Computed values

Within RPBE//rev-vdW-DF2, (CH3)2NNH2 adsorbed on Ru(0001) precovered with 4.9 C2H5 per nm² (1.02 nm² cell) (remark: the same calculation in rev-vdW-DF2 missed its lab check on clean surfaces; the layer has a lower arrangement that the search missed; the search may have missed a lower arrangement of the layer) is found to have an adsorption energy (negative if bound) of 0.49 eV and a change in adsorption energy from the clean surface (positive if weaker) of 0.98 eV.